Calculated properties

crystal	symmetry	functional	remark	compression modulus [GPa]
orthorhombic HfNb2	Cmmm	GGA-PBEsol	-	146
cubic TiRu7	Fm-3m	HSEsol	-	342
tetragonal RbNaCdSe2	I-4m2	GGA-PBEsol	-	22
orthorhombic LaAuS2	Pnnm	SevenNet-l3i5 (machine-learned potential)	-	45
trigonal Ti5MoCN5	P3m1	SevenNet-0 (machine-learned potential)	-	279
cubic NbRh2	Fd-3m	MACE-MPA-0 (machine-learned potential)	-	209
NbMoRu	P4/nmm	SevenNet-l3i5 (machine-learned potential)	-	220
VW2Mo5	I4/mmm	HSE06 hybrid DFT	-	288
cubic Y3ScAg4	Im-3m	PET-OMAD-S (machine-learned potential)	-	71
WRh	Pmma	GGA-PBEsol	-	320
trigonal NiPtSb2	P-3m1	HSE06 hybrid DFT	-	132
tetragonal Fe2CoPd2Ni	P4mm	GGA-PBEsol	-	207
hexagonal CaPdO3	P6_322	SevenNet-l3i5 (machine-learned potential)	-	94
cubic Ba2GaSbO6	Fm-3m	DFT-LDA	-	174
Ga8P4As3Sb	P3m1	PET-MAD-S 1.6+D3(BJ) (machine-learned potential)	-	71
tetragonal CuAlBr4	I-4	PET-OMAD-S+D3(BJ) (machine-learned potential)	-	18
cubic Ca4Sc6O13	I-43m	MACE-MPA-0 (machine-learned potential)	-	67
trigonal YAgSe2	P-3m1	PET-OMat-S+D3(BJ) (machine-learned potential)	-	67
NbCu	P63/mmc	GGA-PBEsol	-	167
CsKH2Br4	I422	GGA-PBEsol	-	12
Gd2MnFe2	Immm	MACE-MPA-0 (machine-learned potential)	doubtful: it relaxed to a cell whose proportions differ from the given one's by over 8%	66
PbCd4Te2Se3	Cm	GGA-PBEsol	-	32
orthorhombic W2Ru3Cu3	Amm2	PET-OMAD-S (machine-learned potential)	-	262
rhombohedral InAl6P6As	R3m	PET-MAD-S 1.6 (machine-learned potential)	-	75